Calculations on ZrVSe4 (space group C2/m) with HSE yield a theoretical E_gap of 0.00 eV.
Calculations on LaYZnAl (space group Imm2) with GGA-PBEsol yield an electronic density of states near the Fermi level (within about 0.4 eV) of 0.802 states/eV per atom.
Calculations on WCuAl4 (space group I4/mmm) with OFR2 yield a volume of 17.4 Å³ per atom.
Calculations on tetraarsenic trisulfide (As4S3) (space group R-3m) (pressure: 1.5 GPa) with rVV10 yield a lowest Γ-point phonon frequency excluding acoustic modes (imaginary reported as negative) of 15.90 cm⁻¹.